| Compound | System | Method | Remark | Local s spin magnetization inside the PAW sphere [electrons] | p component of the local spin magnetization in the PAW sphere [electrons] |
|---|---|---|---|---|---|
| amorphous InGaZnO4 of low density (5.24 g/cm³) | O atom (neighbours Ga at 1.82 Å (which has 4 O), Ga at 1.87 Å (3 O), In at 2.24 Å (6 O); 3.09 Å from the defect) at an O vacancy (charge +1; the missing O was bonded to 2 Ga and 1 Zn; nearest metals Zn at 1.8 Å, Ga at 1.8 Å, Ga at 2.8 Å, Ga at 3.7 Å and In at 3.9 Å) | LAK on r2SCAN geometries | a learned potential made the glass; this form is never the stable one in HSE06 | 0.006 | 0.059 |